compound	system	method	minimum interatomic distance between H of the adsorbed molecule and C of the inhibitor layer [Å]	elevation of the precursor's Ru above the highest non-hydrogen atom of the undisturbed layer [Å]	net charge of the adsorbed molecule by Bader charge analysis [e]
bare Cu(110)	tricarbonyl(trimethylenemethane)ruthenium adsorbed on a full inhibitor layer of aniline (bound by aniline → C6H6N* + ½ H2; 3.7 per nm²), 1.08 nm² cell	r²SCAN+rVV10	2.67	1.5	-0.04